| compound | space group | system | theory | remark | result |
|---|---|---|---|---|---|
| Ti2PtSe6 | C2/m | at 3 GPa | HISS | doubtful | calculated smallest direct gap 0.260 eV |
| SSe₇Sn₃V | P3m1 | - | r2SCAN+D3(BJ) | - | density 5.622 g/cm³; mean distance to the nearest neighbour 2.640 Å; lattice constant a 3.737 Å; lattice constant c 24.23 Å; mean distance from the V site to its 6 nearest neighbours 2.561 Å |
| cesium cobalt sulfide CsCoS₂ | Immm | - | r²SCAN | - | lattice constant a 5.371 Å; lattice constant b 7.185 Å; lattice constant c 12.15 Å; density 3.627 g/cm³; mean distance to the nearest neighbour 2.537 Å |
| LaFe₂Ga intermetallic | P6₃/mmc | - | LDA | doubtful | formation energy -0.22 eV/atom |
| iron niobium sulfide FeNb₂S₆ | Cm | Cm-ordered, unlike-pair fraction 56% | PBEsol | - | density of states within about 0.4 eV of the Fermi level 0.258 states/eV per atom; spin polarisation near the Fermi level -5.51 %; largest spin moment on one atom 0.785 μB |
| manganese iridium oxide Mn₂IrO₄ | Imma | Imma-ordered, unlike-pair fraction 46% | HSE06 | not the ground state | largest spin moment on one atom 4.412 μB |
| TaTiMoPd intermetallic | P4mm | sheared by +1.5% between the [100] and [001] axes | PBEsol+DMFT | - | largest lasting moment of a d shell in the paramagnet 0.108 μB; largest instantaneous moment of a d shell 1.700 μB; mass enhancement of the quasiparticles 1.083 |
| Ru₃Pt₂NiAl₂ intermetallic | P4/mmm | - | PET-OMat-S (machine-learned potential) | - | volume 13.8 Å³/atom |
| InNa₄ScTe₈Y₂ | C2/m | - | LDA | doubtful: it includes the strain energy of another functional's geometry | formation energy -1.06 eV/atom |
| strontium niobium fluoride SrNbF₆ | Fm3̄m | - | PET-MAD-S 1.6 (machine-learned potential) | - | bulk modulus 49 GPa |
| W2Co3Al | P4/mmm | - | r²SCAN | - | volume 12.3 Å³/atom |
| lithium tin lead oxide Li₈SnPbO₈ | Amm2 | - | PBEsol | - | volume 10.7 Å³/atom |
| VWGe4 | C2/m | -2.4% biaxial strain in the (100) plane | PET-MAD-S 1.6 (machine-learned potential) | - | volume 14.2 Å³/atom |
| Sr2RuFeO6 | C2/m | - | PBEsol | - | volume 11.5 Å³/atom |
| Cu2ZnSnSSe3 | P1 | -1.5% uniaxial strain along [001], other dimensions held | r²SCAN | - | energy relative to the unstrained cell 1.848 meV/atom; uniaxial stress, positive in tension -1.699 GPa |
| P₂Ru₂SSe | P2₁ | - | PBEsol | - | energy relative to the P-1 order with 36% unlike pairs 3.589 meV/atom |
| CuDyOSe | P4/nmm | ε_biax = -2.25% in the (100) plane | MACE-MPA-0 (machine-learned potential) | - | volume 16.1 Å³/atom |
| MnGaNO | Pca21 | on the lattice of ZnGaNO | AK13 | - | onset of strong absorption (10 per μm) 4.736 eV; refractive index at 589 nm 2.131; refractive index at 193 nm 2.386; extinction coefficient at 193 nm 0.887 |
| C22H19NOSe | P1 | at 2 GPa | rVV10 | doubtful: the cell isn't fully relaxed; without LO-TO splitting | highest zone-center phonon 3144 cm-1 |
| Y₂PdPb intermetallic | P2₁/m | - | PBEsol | - | volume 24.9 Å³/atom |
| PdS2Br6 | P-1 | at 4 GPa | optB88-vdW | - | electron effective mass 0.39 m_e |
| C₈H₆F₃NO | P1̄ | under an applied pressure of 4.5 GPa | r2SCAN+D3(BJ) | - | change in volume -17.31 % |
| barium manganese bismuth oxide Ba₃MnBi₂O₉ | P3̄m1 | - | r²SCAN | - | magnetic moment 0.22 μB/atom |
| palladium manganese antimonide Pd₅Mn₂Sb | I4/mmm | - | OFR2 | not the ground state | density of states within about 0.2 eV of the Fermi level 0.469 states/eV per atom; spin polarisation near the Fermi level 4.70 %; largest spin moment on one atom 3.889 μB |